Mg3P2O8 (Cmce) / PBEsol / theoretical direct band gap: 5.308 eV